Relaxed structures from a DFT study of a Si dangling bond (backed by two Si and one O) near the interface of HfO2/SiO2 on Si(001) (model 2)

They can include metastable forms and reference structures, such as a clean host or a free molecule. Learned potentials proposed many of the starting structures, and made any amorphous part.

A reaction's end (ClH4Hf33O130Si122, net moment 1 μB), relaxed in r2SCAN:
290
Lattice="10.8885 0 0 0 10.8885 0 -0.2638 -0.329 39.0348" pbc="T T T"
O 7.947 7.984 0.182
O 2.739 8.064 0.239
O 2.659 2.573 0.338
Si 9.019 9.174 0.544
Si 7.348 1.626 0.623
Si 1.648 6.889 0.577
Si 1.568 1.421 0.724
Si 8.967 3.437 0.706
Si 6.835 6.879 0.665
Si 3.841 9.187 0.723
Si 3.74 3.71 0.782
Si 10.773 8.019 1.718
Si 5.457 2.521 1.84
Si 10.764 2.53 1.945
Si 8.022 5.236 1.896
Si 2.666 10.724 2.024
Si 8.087 10.757 2.027
Si 2.613 5.31 2.053
Si 5.363 8.031 2.067
Si 9.457 6.636 3.187
Si 1.213 9.335 3.248
Si 4.086 1.203 3.299
Si 1.201 3.941 3.33
Si 6.688 3.915 3.309
Si 9.511 1.147 3.377
Si 4.016 6.628 3.389
Si 6.693 9.433 3.387
Si 2.656 2.573 4.622
Si 2.598 8.006 4.65
Si 8.107 8.001 4.617
Si 8.09 2.552 4.65
Si 5.358 5.25 4.716
Si 10.756 5.312 4.669
Si 10.835 10.673 4.713
Si 5.342 10.753 4.752
Si 1.318 1.189 6.007
Si 9.42 3.926 6.029
Si 1.259 6.647 6.026
Si 6.741 6.642 6.008
Si 9.441 9.337 6.047
Si 3.954 9.36 6.042
Si 6.736 1.222 6.055
Si 3.981 3.911 6.058
Si 5.373 2.572 7.414
Si 10.819 2.552 7.351
Si 2.619 5.292 7.394
Si 8.071 5.287 7.395
Si 5.348 7.988 7.366
Si 10.804 7.989 7.409
Si 2.628 10.727 7.413
Si 8.079 10.722 7.394
Si 4.011 1.193 8.744
Si 9.451 1.207 8.735
Si 1.266 3.915 8.738
Si 6.71 9.342 8.735
Si 6.725 3.945 8.785
Si 3.987 6.648 8.765
Si 9.436 6.632 8.757
Si 1.262 9.362 8.774
Si 2.656 2.569 10.077
Si 8.132 2.593 10.122
Si 5.347 5.296 10.14
Si 10.778 5.257 10.104
Si 2.634 8.016 10.147
Si 8.075 7.992 10.111
Si 5.358 10.705 10.086
Si 10.755 10.702 10.11
Si 1.263 1.199 11.373
Si 6.751 1.181 11.388
Si 4.002 3.906 11.484
Si 1.224 6.624 11.453
Si 6.729 6.649 11.5
Si 4.018 9.387 11.505
Si 9.393 9.35 11.512
Si 9.471 3.949 11.562
Si 2.589 -0.102 12.767
Si 0.024 2.537 12.823
Si 5.428 2.502 12.763
Si 2.593 5.279 12.796
Si 8.028 10.756 12.844
Si 8.045 5.298 12.928
Si 10.736 7.947 12.854
Si 5.422 8.049 12.869
Si 9.49 1.199 14.122
Si 3.96 1.264 14.113
Si 4.01 6.633 14.089
Si 1.272 9.353 14.084
Si 6.717 3.813 14.238
Si 1.368 3.869 14.26
Si 6.658 9.497 14.331
Si 9.342 6.701 14.36
Si 4.961 4.911 15.321
Si 10.523 4.945 15.401
Si 2.815 8.168 15.367
Si 10.657 10.535 15.405
Si 8.365 2.667 15.55
Si 3.39 3.135 15.453
Si 4.868 10.551 15.564
Si 8.273 8.467 15.698
O 9.375 3.899 15.905
O 3.868 9.298 15.925
O 9.535 9.473 15.999
O 2.089 7.44 16.631
H 5.273 5.275 16.734
O 0.39 5.347 16.773
O 5.049 0.405 17.016
O 8.036 1.901 16.951
O 3.841 2.746 17.015
O 7.572 8.325 17.191
Si 1.176 6.49 17.54
Cl 0.63 2.068 17.769
Si 4.66 1.698 17.933
O 0.034 7.403 18.223
Si 7.614 1.462 18.455
H 0.545 3.153 18.464
O 7.578 10.712 18.519
O 6.094 2.068 18.632
O 2.113 5.639 18.567
Si 7.577 9.101 18.623
O 3.872 7.457 19.099
O 3.607 1.517 19.181
O 4.164 9.981 19.43
O 6.319 8.534 19.51
O 8.883 8.6 19.455
O 8.642 2.039 19.572
Si 10.347 7.916 19.63
Si 3.064 6.202 19.734
Si 4.749 8.559 19.897
Si 3.632 0.349 20.266
O 4.177 5.185 20.272
O 0.57 8.794 20.338
O 10.494 3.801 20.568
O 9.975 6.594 20.568
Si 9.646 2.406 20.826
O 6.788 5.804 20.789
O 2.019 6.583 20.944
O 2.219 -0.101 20.973
O 10.71 1.151 21.048
Si 5.418 5.126 21.309
O 4.575 0.693 21.52
O 4.263 8.382 21.455
O 5.565 3.574 21.695
Hf 8.271 6.718 21.707
O 6.992 10.48 21.726
Hf 0.261 5.262 21.847
Hf 1.957 8.53 21.759
Si 1.013 0.558 21.954
O 8.765 2.488 22.195
O 9.129 8.65 22.241
Si 5.706 0.233 22.532
O 6.844 7.976 22.659
Si 7.73 9.376 22.673
O 0.686 10.032 22.732
O 9.212 5.462 22.827
O 5.085 5.778 22.817
O 1.67 1.603 22.95
O 0.577 7.376 23.004
O 0.011 3.727 23.075
O 2.051 5.045 23.148
O 6.107 1.505 23.469
Hf 5.419 3.524 23.634
Hf 4.937 7.73 23.643
O 2.934 8.216 23.562
O 5.419 10 23.705
Hf 9.13 3.352 23.94
Hf 1.637 3.215 24.143
Hf 10.372 8.887 24.068
O 8.181 10.09 24.056
O 3.694 2.794 24.324
O 7.21 4.006 24.288
Hf 1.966 6.583 24.498
O 8.953 7.749 25.012
Hf 6.711 0.378 25.233
O -0.11 2.431 25.225
O 3.829 6.542 25.191
O 8.282 1.871 25.275
O 6.16 7.507 25.305
O 0.652 5.239 25.365
O 0.098 10.277 25.445
O 0.665 7.847 25.648
O 5.224 4.342 25.878
O 9.107 4.496 25.934
Hf 9.976 6.354 26.143
O 5.847 1.929 26.155
O 2.068 3.362 26.161
Hf 9.82 0.847 26.296
Hf 3.925 2.684 26.434
Hf 7.183 3.591 26.407
Hf 7.487 8.55 26.494
O 5.735 10.013 26.454
O 8.233 10.475 26.544
Hf 5.173 6.258 26.764
Hf 0.241 3.722 27.039
O 3.317 0.886 27.197
Hf 1.233 9.464 27.181
O 3.107 8.72 27.291
O 6.861 5.227 27.537
O 8.952 7.538 27.514
O 9.735 2.342 27.691
O 0.058 0.064 27.902
O -0.145 5.569 27.883
O 6.234 7.753 27.875
Hf 4.525 10.066 28.145
O 3.822 6.105 28.243
O 7.249 2.787 28.31
O 3.863 3.378 28.342
O 1.123 2.698 28.529
O 0.756 8.064 28.514
O 6.468 10.065 29.103
Hf 2.837 1.719 29.155
Hf 2.733 7.611 29.245
O 2.361 10.222 29.181
Hf 9.929 7.127 29.315
O 4.644 0.825 29.376
Hf 10.485 1.381 29.454
Hf 7.173 4.481 29.53
O 8.611 0.719 29.619
Hf 6.615 1.256 29.565
O 8.884 5.431 29.75
O 4.421 8.567 29.673
Hf 6.372 8.075 29.932
Hf 4.108 4.659 30.005
O 5.905 5.983 29.998
O 8.515 8.376 30.112
O 5.672 3.158 30.269
O 1.43 1.237 30.52
O 2.694 5.953 30.507
O 2.907 3.165 30.823
O 10.491 10.415 30.793
O 10.466 2.843 31.046
O -0.162 6.444 31.018
O 1.866 8.205 31.052
Hf 1.624 10.175 31.182
Hf 8.513 10.28 31.238
O 7.852 3.802 31.38
O 7.031 1.091 31.503
Hf 9.699 4.716 31.579
O 6.747 9.205 31.682
Hf 1.364 2.701 32.03
O 3.376 10.408 32.044
O 4.934 4.689 32.145
Hf 1.563 6.521 32.245
Hf 6.158 2.845 32.326
O 0.811 4.576 32.482
O 5.419 7.379 32.547
O 1.11 0.708 32.914
O 4.735 1.578 32.926
Si 4.758 5.981 33.139
Si 6.178 8.707 33.126
O 8.854 10.326 33.211
Si 4.19 0.116 33.295
O 9.008 5.393 33.284
O 3.199 6.254 33.35
O 0.594 7.611 33.581
O 5.264 9.873 33.768
O 6.605 3.33 34.177
O 7.405 8.408 34.151
Si 1.657 0.901 34.426
O 1.584 2.601 34.374
O 5.628 5.764 34.474
O 3.143 0.324 34.559
Si 8.549 9.52 34.583
Si 9.253 5.153 34.85
O 10.194 3.815 34.994
Si 0.051 7.649 35.086
Si 6.418 4.549 35.197
O 9.916 8.902 35.216
Si 0.805 3.563 35.519
O 10.059 6.364 35.52
O 0.741 0.388 35.64
O 1.642 4.899 35.742
O 7.89 4.998 35.695
O 7.896 10.385 35.809
O 1.348 7.549 36.094
O 5.499 4.254 36.492
Si 1.941 6.168 36.729
O 0.734 2.662 36.858
O 3.559 6.18 36.913
Si 0.222 1.125 36.998
O 9.51 1.084 37.089
Si 8.341 -0.027 37.285
Si 4.689 5.181 37.535
O 7.11 0.669 38.104
O 1.156 5.877 38.136
O 8.986 9.642 38.163
O 0.844 0.449 38.32
H 9.08 3.497 38.356
O 5.759 6.055 38.377
O 3.929 4.111 38.453
H 4.208 9.452 38.551

A reaction's end (ClH4Hf33O130Si122, net moment 1 μB), relaxed in r2SCAN:
290
Lattice="10.8885 0 0 0 10.8885 0 -0.2638 -0.329 39.0348" pbc="T T T"
O 7.949 7.982 0.18
O 2.74 8.063 0.238
O 2.662 2.571 0.336
Si 9.021 9.173 0.541
Si 7.351 1.624 0.621
Si 1.65 6.887 0.574
Si 1.571 1.419 0.721
Si 8.97 3.435 0.703
Si 6.837 6.877 0.662
Si 3.843 9.185 0.721
Si 3.743 3.708 0.78
Si 10.775 8.017 1.716
Si 5.46 2.519 1.837
Si 10.767 2.528 1.942
Si 8.025 5.233 1.893
Si 2.669 10.722 2.021
Si 8.09 10.755 2.025
Si 2.616 5.308 2.05
Si 5.365 8.029 2.064
Si 9.46 6.634 3.184
Si 1.216 9.333 3.245
Si 4.089 1.2 3.296
Si 1.203 3.938 3.326
Si 6.691 3.913 3.307
Si 9.515 1.145 3.374
Si 4.019 6.625 3.387
Si 6.696 9.43 3.383
Si 8.093 2.549 4.647
Si 2.659 2.571 4.619
Si 2.6 8.004 4.647
Si 8.11 7.999 4.613
Si 5.361 5.247 4.713
Si 10.758 5.309 4.665
Si 10.838 10.671 4.71
Si 5.344 10.75 4.748
Si 1.322 1.187 6.005
Si 9.424 3.923 6.026
Si 1.261 6.644 6.022
Si 6.744 6.64 6.005
Si 9.444 9.334 6.044
Si 3.957 9.357 6.038
Si 6.738 1.219 6.052
Si 3.984 3.907 6.055
Si 10.823 2.549 7.349
Si 5.375 2.568 7.411
Si 2.622 5.289 7.39
Si 8.074 5.283 7.391
Si 5.351 7.985 7.363
Si 10.806 7.985 7.405
Si 2.632 10.724 7.41
Si 8.081 10.718 7.39
Si 4.016 1.189 8.742
Si 9.455 1.203 8.73
Si 1.27 3.913 8.737
Si 6.712 9.339 8.732
Si 6.727 3.942 8.78
Si 3.991 6.644 8.761
Si 9.438 6.628 8.754
Si 1.266 9.356 8.768
Si 2.66 2.566 10.076
Si 8.135 2.59 10.116
Si 5.35 5.292 10.136
Si 10.781 5.256 10.102
Si 2.638 8.013 10.142
Si 8.073 7.986 10.107
Si 5.362 10.701 10.086
Si 10.757 10.695 10.102
Si 1.265 1.191 11.364
Si 6.759 1.178 11.385
Si 4.01 3.902 11.482
Si 1.229 6.621 11.45
Si 6.728 6.645 11.5
Si 9.397 9.341 11.505
Si 4.022 9.381 11.503
Si 9.471 3.946 11.557
Si 2.591 -0.108 12.761
Si 0.022 2.527 12.809
Si 5.438 2.499 12.764
Si 2.599 5.275 12.792
Si 8.032 10.746 12.837
Si 8.047 5.297 12.927
Si 10.738 7.94 12.853
Si 5.42 8.042 12.874
Si 9.482 1.2 14.114
Si 3.963 1.261 14.104
Si 4.003 6.629 14.098
Si 1.275 9.347 14.08
Si 6.721 3.817 14.243
Si 1.367 3.857 14.241
Si 6.662 9.494 14.328
Si 9.344 6.693 14.363
Si 4.954 4.901 15.326
Si 3.38 3.124 15.444
Si 10.537 4.935 15.394
Si 2.814 8.173 15.379
Si 10.648 10.526 15.388
Si 8.371 2.669 15.554
Si 4.872 10.554 15.556
Si 8.278 8.468 15.697
O 9.415 3.87 15.919
O 3.88 9.297 15.913
O 9.541 9.478 15.994
H 5.262 5.259 16.741
O 0.441 5.352 16.734
O 2.085 7.477 16.654
O 8.036 1.897 16.947
O 5.049 0.411 17.006
Cl 0.71 0.516 17.011
O 3.801 2.729 17.011
O 7.576 8.335 17.189
Si 1.184 6.492 17.543
Si 4.645 1.695 17.927
O 0.014 7.371 18.222
H 1.052 3.006 18.41
Si 7.604 1.468 18.454
O 7.561 10.719 18.518
O 6.082 2.077 18.62
O 2.133 5.656 18.562
Si 7.583 9.108 18.625
O 3.885 7.467 19.11
O 3.588 1.508 19.172
O 8.9 8.627 19.441
O 4.196 9.99 19.44
O 6.336 8.528 19.518
O 8.646 2.044 19.558
Si 10.348 7.916 19.625
Si 3.072 6.211 19.738
Si 4.767 8.562 19.909
Si 3.638 0.351 20.269
O 4.183 5.19 20.273
O 0.583 8.788 20.322
O 10.463 3.825 20.59
O 9.964 6.609 20.578
Si 9.649 2.413 20.816
O 6.791 5.809 20.792
O 2.025 6.587 20.947
O 2.226 -0.108 20.972
O 10.731 1.166 21.006
Si 5.422 5.13 21.311
O 4.573 0.713 21.523
O 4.273 8.387 21.465
O 5.57 3.579 21.696
Hf 8.269 6.72 21.722
O 6.984 10.487 21.725
Hf 0.256 5.263 21.843
Hf 1.956 8.533 21.758
Si 1.012 0.564 21.938
O 8.779 2.463 22.196
O 9.124 8.658 22.238
Si 5.702 0.244 22.535
O 6.841 7.984 22.665
Si 7.726 9.384 22.672
O 0.672 10.041 22.716
O 9.207 5.462 22.84
O 5.088 5.781 22.82
O 1.664 1.608 22.938
O 0.575 7.386 23.004
O 0.01 3.737 23.084
O 2.053 5.047 23.151
O 6.109 1.513 23.472
Hf 5.416 3.533 23.636
Hf 4.934 7.736 23.644
O 2.931 8.223 23.563
O 5.415 10.011 23.708
Hf 9.129 3.347 23.935
Hf 1.637 3.215 24.14
Hf 10.37 8.894 24.064
O 8.18 10.099 24.053
O 3.694 2.789 24.323
O 7.21 4.005 24.287
Hf 1.964 6.586 24.497
O 8.952 7.755 25.009
Hf 6.709 0.382 25.234
O -0.11 2.431 25.224
O 3.828 6.547 25.19
O 8.281 1.872 25.278
O 6.159 7.51 25.306
O 0.653 5.245 25.368
O 0.1 10.281 25.44
O 0.662 7.852 25.648
O 5.223 4.344 25.874
O 9.108 4.495 25.934
Hf 9.973 6.356 26.14
O 5.847 1.93 26.162
O 2.068 3.364 26.158
Hf 9.821 0.848 26.294
Hf 3.925 2.684 26.433
Hf 7.184 3.592 26.405
Hf 7.486 8.552 26.494
O 5.735 10.014 26.455
O 8.234 10.476 26.543
Hf 5.172 6.26 26.763
Hf 0.241 3.724 27.037
O 3.315 0.887 27.196
Hf 1.232 9.462 27.176
O 3.107 8.722 27.29
O 6.859 5.228 27.537
O 8.952 7.54 27.512
O 9.736 2.342 27.69
O 0.059 0.063 27.9
O -0.148 5.571 27.882
O 6.233 7.753 27.874
Hf 4.524 10.068 28.145
O 3.821 6.106 28.242
O 7.253 2.789 28.31
O 3.863 3.38 28.341
O 1.124 2.699 28.527
O 0.757 8.066 28.513
O 6.469 10.066 29.103
Hf 2.837 1.719 29.153
Hf 2.733 7.613 29.244
O 2.364 10.224 29.183
Hf 9.93 7.127 29.312
O 4.645 0.827 29.374
Hf 10.485 1.382 29.451
Hf 7.172 4.483 29.529
O 8.612 0.719 29.617
Hf 6.616 1.258 29.563
O 8.883 5.433 29.75
O 4.421 8.568 29.672
Hf 6.372 8.075 29.931
Hf 4.108 4.66 30.003
O 5.904 5.984 29.998
O 8.515 8.377 30.11
O 5.672 3.159 30.268
O 1.429 1.238 30.518
O 2.694 5.954 30.506
O 2.907 3.167 30.823
O 10.492 10.415 30.791
O 10.466 2.844 31.044
O -0.161 6.444 31.017
O 1.866 8.206 31.052
Hf 1.625 10.176 31.179
Hf 8.514 10.279 31.234
O 7.851 3.804 31.38
O 7.031 1.092 31.501
Hf 9.699 4.717 31.577
O 6.748 9.205 31.681
Hf 1.364 2.702 32.027
O 3.377 10.409 32.044
O 4.934 4.69 32.144
Hf 1.563 6.521 32.243
Hf 6.159 2.845 32.324
O 0.81 4.577 32.482
O 5.418 7.379 32.548
O 1.111 0.709 32.912
O 4.736 1.579 32.926
Si 4.757 5.981 33.139
Si 6.178 8.708 33.125
O 8.855 10.325 33.209
Si 4.19 0.116 33.294
O 9.009 5.394 33.284
O 3.198 6.253 33.35
O 0.595 7.611 33.58
O 5.265 9.874 33.769
O 6.607 3.33 34.176
O 7.405 8.408 34.15
Si 1.657 0.901 34.424
O 1.584 2.601 34.374
O 5.627 5.764 34.474
O 3.143 0.324 34.559
Si 8.55 9.52 34.58
Si 9.253 5.153 34.85
O 10.194 3.814 34.995
Si 0.051 7.648 35.085
Si 6.419 4.549 35.195
O 9.916 8.901 35.216
Si 0.806 3.563 35.517
O 10.06 6.363 35.521
O 0.741 0.388 35.638
O 1.644 4.899 35.741
O 7.89 4.999 35.695
O 7.898 10.385 35.806
O 1.349 7.549 36.094
O 5.5 4.253 36.49
Si 1.942 6.167 36.726
O 0.736 2.662 36.858
O 3.56 6.179 36.912
Si 0.223 1.125 36.996
O 9.511 1.084 37.09
Si 8.343 -0.028 37.282
Si 4.691 5.18 37.531
O 7.111 0.667 38.103
O 1.158 5.875 38.134
O 8.988 9.64 38.16
O 0.846 0.447 38.317
H 9.083 3.496 38.353
O 5.76 6.054 38.374
O 3.932 4.111 38.452
H 4.21 9.45 38.548

A reaction's end (ClH3Hf33O130Si122), relaxed in r2SCAN:
289
Lattice="10.8885 0 0 0 10.8885 0 -0.2638 -0.329 39.0348" pbc="T T T"
O 7.947 7.984 0.184
O 2.739 8.065 0.241
O 2.659 2.573 0.34
Si 9.019 9.175 0.544
Si 7.349 1.626 0.624
Si 1.648 6.889 0.577
Si 1.568 1.422 0.724
Si 8.967 3.437 0.707
Si 6.834 6.879 0.665
Si 3.841 9.187 0.724
Si 3.74 3.711 0.783
Si 10.773 8.02 1.719
Si 5.458 2.522 1.841
Si 10.764 2.531 1.946
Si 8.022 5.236 1.897
Si 2.666 10.725 2.025
Si 8.088 10.757 2.028
Si 2.614 5.311 2.054
Si 5.363 8.031 2.068
Si 9.457 6.636 3.188
Si 1.213 9.335 3.249
Si 4.086 1.203 3.299
Si 1.201 3.941 3.33
Si 6.688 3.915 3.311
Si 9.512 1.147 3.378
Si 4.016 6.628 3.39
Si 6.693 9.433 3.387
Si 2.657 2.574 4.623
Si 8.108 8.002 4.617
Si 8.09 2.552 4.651
Si 5.358 5.25 4.717
Si 10.756 5.312 4.669
Si 2.598 8.007 4.651
Si 10.836 10.675 4.714
Si 5.342 10.753 4.752
Si 1.32 1.191 6.009
Si 9.421 3.926 6.029
Si 1.259 6.647 6.026
Si 6.742 6.643 6.009
Si 9.442 9.337 6.048
Si 3.955 9.36 6.042
Si 6.736 1.222 6.056
Si 3.981 3.911 6.059
Si 5.373 2.571 7.415
Si 10.821 2.553 7.353
Si 2.619 5.293 7.395
Si 8.072 5.287 7.395
Si 5.348 7.989 7.367
Si 10.804 7.988 7.409
Si 2.629 10.728 7.414
Si 8.078 10.722 7.394
Si 4.012 1.193 8.746
Si 9.452 1.206 8.734
Si 1.267 3.918 8.742
Si 6.71 9.343 8.736
Si 6.725 3.946 8.784
Si 3.988 6.648 8.766
Si 9.435 6.632 8.758
Si 1.264 9.36 8.772
Si 2.657 2.569 10.08
Si 8.133 2.595 10.12
Si 5.348 5.296 10.14
Si 10.779 5.261 10.107
Si 2.636 8.017 10.147
Si 8.072 7.99 10.111
Si 5.359 10.705 10.089
Si 10.755 10.699 10.107
Si 1.263 1.194 11.369
Si 6.756 1.182 11.388
Si 4.007 3.906 11.486
Si 1.226 6.628 11.456
Si 6.727 6.649 11.504
Si 9.395 9.344 11.51
Si 4.019 9.385 11.508
Si 9.469 3.951 11.562
Si 2.588 -0.104 12.767
Si 0.019 2.532 12.814
Si 5.435 2.502 12.767
Si 2.596 5.279 12.795
Si 8.028 10.749 12.839
Si 8.046 5.303 12.933
Si 10.737 7.947 12.861
Si 5.418 8.046 12.877
Si 9.475 1.205 14.115
Si 3.961 1.264 14.108
Si 4 6.634 14.099
Si 1.27 9.357 14.092
Si 6.717 3.822 14.246
Si 1.365 3.861 14.245
Si 6.66 9.497 14.332
Si 9.344 6.699 14.371
Si 4.951 4.907 15.329
Si 3.379 3.128 15.447
Si 10.533 4.937 15.399
Si 2.811 8.174 15.384
Si 10.642 10.541 15.397
Si 8.364 2.672 15.556
Si 4.868 10.555 15.561
Si 8.279 8.475 15.701
O 9.409 3.872 15.919
O 3.877 9.297 15.92
O 9.538 9.49 16.004
O 0.435 5.341 16.744
H 5.259 5.265 16.744
O 2.083 7.466 16.653
O 8.027 1.899 16.949
O 5.044 0.413 17.01
Cl 0.691 0.553 17.018
O 3.795 2.732 17.015
O 7.574 8.337 17.191
Si 1.181 6.485 17.546
Si 4.639 1.698 17.931
O 0.014 7.371 18.222
Si 7.598 1.468 18.456
O 7.557 10.719 18.521
O 6.076 2.076 18.625
O 2.129 5.649 18.567
Si 7.579 9.108 18.628
O 3.88 7.465 19.11
O 3.581 1.509 19.175
O 8.897 8.625 19.443
O 4.191 9.989 19.439
O 6.331 8.527 19.518
O 8.643 2.044 19.559
Si 10.345 7.915 19.625
Si 3.069 6.208 19.74
Si 4.761 8.561 19.909
Si 3.634 0.349 20.27
O 4.182 5.189 20.274
O 0.579 8.787 20.323
O 10.468 3.819 20.587
O 9.963 6.606 20.577
Si 9.647 2.411 20.816
O 6.789 5.808 20.793
O 2.022 6.585 20.949
O 2.224 -0.11 20.975
O 10.728 1.162 21.007
Si 5.421 5.129 21.312
O 4.572 0.712 21.522
O 4.268 8.386 21.464
O 5.569 3.578 21.698
Hf 8.267 6.719 21.722
O 6.982 10.485 21.727
Hf 0.254 5.259 21.841
Hf 1.953 8.531 21.759
Si 1.009 0.561 21.94
O 8.777 2.463 22.196
O 9.121 8.657 22.24
Si 5.699 0.242 22.536
O 6.838 7.982 22.666
Si 7.723 9.382 22.674
O 0.67 10.039 22.718
O 9.205 5.459 22.837
O 5.085 5.779 22.822
O 1.66 1.606 22.94
O 0.573 7.384 23.005
O 0.007 3.735 23.084
O 2.05 5.044 23.151
O 6.105 1.511 23.474
Hf 5.413 3.532 23.637
Hf 4.931 7.735 23.646
O 2.929 8.22 23.564
O 5.411 10.009 23.708
Hf 9.126 3.345 23.936
Hf 1.634 3.213 24.141
Hf 10.368 8.891 24.065
O 8.175 10.096 24.057
O 3.692 2.789 24.324
O 7.207 4.004 24.288
Hf 1.961 6.584 24.496
O 8.95 7.752 25.01
Hf 6.706 0.381 25.236
O -0.112 2.429 25.225
O 3.825 6.545 25.191
O 8.278 1.871 25.279
O 6.156 7.509 25.307
O 0.651 5.243 25.369
O 0.097 10.279 25.442
O 0.66 7.85 25.649
O 5.221 4.343 25.875
O 9.105 4.494 25.935
Hf 9.971 6.354 26.141
O 5.845 1.929 26.163
O 2.066 3.363 26.16
Hf 9.818 0.847 26.296
Hf 3.922 2.684 26.435
Hf 7.182 3.591 26.407
Hf 7.484 8.551 26.494
O 5.732 10.013 26.456
O 8.231 10.475 26.545
Hf 5.17 6.26 26.764
Hf 0.239 3.723 27.038
O 3.314 0.887 27.198
Hf 1.229 9.461 27.176
O 3.104 8.722 27.291
O 6.857 5.227 27.538
O 8.95 7.54 27.513
O 9.733 2.341 27.692
O 0.056 0.062 27.901
O -0.15 5.57 27.883
O 6.232 7.752 27.875
Hf 4.521 10.068 28.147
O 3.819 6.106 28.244
O 7.25 2.788 28.312
O 3.86 3.38 28.342
O 1.122 2.698 28.528
O 0.754 8.065 28.514
O 6.466 10.066 29.104
Hf 2.835 1.719 29.155
Hf 2.73 7.612 29.246
O 2.362 10.225 29.185
Hf 9.927 7.127 29.313
O 4.643 0.827 29.376
Hf 10.483 1.381 29.453
Hf 7.17 4.482 29.531
O 8.609 0.719 29.619
Hf 6.614 1.257 29.565
O 4.419 8.568 29.673
O 8.881 5.433 29.751
Hf 6.37 8.076 29.932
Hf 4.106 4.66 30.005
O 5.902 5.984 29.999
O 8.513 8.377 30.111
O 5.669 3.159 30.27
O 1.427 1.238 30.52
O 2.692 5.954 30.507
O 2.905 3.167 30.824
O 10.49 10.415 30.793
O 10.464 2.844 31.045
O -0.163 6.444 31.018
O 1.864 8.206 31.054
Hf 1.623 10.176 31.181
Hf 8.512 10.28 31.237
O 7.849 3.804 31.381
O 7.029 1.092 31.503
Hf 9.696 4.717 31.579
O 6.746 9.204 31.683
Hf 1.362 2.702 32.029
O 3.374 10.409 32.046
O 4.932 4.69 32.146
Hf 1.56 6.521 32.245
Hf 6.157 2.845 32.325
O 0.808 4.577 32.484
O 5.415 7.379 32.55
O 1.109 0.709 32.915
O 4.734 1.579 32.928
Si 4.755 5.981 33.141
Si 6.176 8.708 33.127
O 8.852 10.326 33.211
Si 4.188 0.117 33.296
O 9.007 5.394 33.285
O 3.196 6.254 33.351
O 0.592 7.611 33.582
O 5.263 9.874 33.77
O 6.604 3.33 34.178
O 7.403 8.409 34.152
Si 1.655 0.902 34.426
O 1.583 2.602 34.376
O 5.624 5.764 34.476
O 3.141 0.325 34.56
Si 8.548 9.521 34.583
Si 9.251 5.154 34.851
O 10.192 3.815 34.997
Si 0.049 7.649 35.086
Si 6.417 4.549 35.197
O 9.914 8.902 35.218
Si 0.804 3.564 35.52
O 10.058 6.364 35.522
O 0.74 0.389 35.641
O 1.641 4.899 35.744
O 7.888 5 35.696
O 7.896 10.386 35.809
O 1.346 7.549 36.095
O 5.499 4.255 36.493
Si 1.94 6.169 36.729
O 0.733 2.663 36.86
O 3.557 6.181 36.915
Si 0.221 1.126 36.998
O 9.509 1.085 37.092
Si 8.34 -0.027 37.285
Si 4.688 5.182 37.534
O 7.109 0.669 38.106
O 1.156 5.878 38.137
O 8.985 9.642 38.163
O 0.844 0.449 38.32
H 9.08 3.498 38.357
O 5.757 6.056 38.378
O 3.929 4.112 38.455
H 4.208 9.453 38.553
